* Sc₃AsO₆ (P1̄, #2): r²SCAN+rVV10 formation enthalpy -3.25 eV per atom
* Ba₂MnF₇ (C2/c, #15): r²SCAN+U formation enthalpy -3.67 eV per atom
* ScIn5S4 (P2/m), no spin: r²SCAN+rVV10 formation enthalpy -0.88 eV per atom
* In3B4 (P-3m1): r2SCAN meta-GGA formation enthalpy 0.09 eV per atom
* SiSO₄ (P1, #1): r²SCAN+rVV10 formation enthalpy -2.02 eV per atom
* LaYMgO4 (Pnma): r²SCAN+rVV10 formation enthalpy -3.52 eV per atom
* Ta₃Ir₃Bi₂ (P4/nmm, #129): r²SCAN+rVV10 formation enthalpy -0.28 eV per atom
* CrFe7Be15Si (R3m): r2SCAN meta-GGA formation enthalpy -0.21 eV per atom
* Zn3O2Se (P21/c): r²SCAN+rVV10 formation enthalpy -1.32 eV per atom
* PdTiO₄ (Cmmm, #65): r²SCANh formation enthalpy -1.86 eV per atom
* LiGaO2 (Cmc21), no spin: r²SCAN+U formation enthalpy -2.22 eV per atom
* Zr₃MoN₅ (P2₁/m, #11): r2SCAN meta-GGA formation enthalpy -1.48 eV per atom
* YSnVS₅ (P2₁/m, #11): r²SCAN+rVV10 formation enthalpy -1.23 eV per atom
* TbTiTaN4 (Pnma): r2SCAN meta-GGA formation enthalpy -1.67 eV per atom
* Ag2CuPO4 (P4/nmm): r²SCAN+rVV10 formation enthalpy -1.16 eV per atom
* SnOS (Pnma, #62): r²SCAN+rVV10 formation enthalpy -1.07 eV per atom
* LiAg₂VO₄ (P2₁/c, #14): r2SCAN meta-GGA formation enthalpy -1.67 eV per atom
* TiGeNbTe₄ (Cm, #8): r²SCAN+rVV10 formation enthalpy -0.39 eV per atom
* Fe₂Ru₃RhSn₂ (Pn3̄m, #224): r2SCAN meta-GGA formation enthalpy -0.20 eV per atom
* NbV2Se2 (P-3): r²SCAN+rVV10 formation enthalpy -0.33 eV per atom
* Hf₃O₅ (P2₁/c, #14): r2SCAN meta-GGA formation enthalpy -3.44 eV per atom
* MgV3Si2O8 (Cmcm): r²SCAN+U formation enthalpy -2.73 eV per atom
* InAlSnO₅ (C2/m, #12): r²SCAN+rVV10 formation enthalpy -2.29 eV per atom
* TiVSiO₅ (C2/c, #15): r²SCAN+U formation enthalpy -2.97 eV per atom
* CoZrRuO6 (Pna21): r²SCAN+U formation enthalpy -2.02 eV per atom
* MoS (Pm, #6): r²SCAN+rVV10 formation enthalpy -0.69 eV per atom
* Bi₂O₃ (P3₁, #144): r2SCAN meta-GGA formation enthalpy -1.20 eV per atom; vs experiment: Bi2O3 (monoclinic, P21/c): formation enthalpy -574 kJ/mol (298 K)
* Be19N12S (P63/mmc): r2SCAN meta-GGA formation enthalpy -1.02 eV per atom
* BaCaPd₂O₅ (Cmcm, #63): r2SCAN meta-GGA formation enthalpy -1.68 eV per atom
* Au₂Al₃Si₅ (P3, #143): r2SCAN meta-GGA formation enthalpy -0.15 eV per atom
* CaCO3 (R3m): r2SCAN meta-GGA formation enthalpy -2.38 eV per atom; vs experiment: CaCO3 (marble (calcite), R-3c): formation enthalpy -1207 kJ/mol (298 K)
* KZn₂Po₂ (P1̄, #2): r2SCAN meta-GGA formation enthalpy -0.51 eV per atom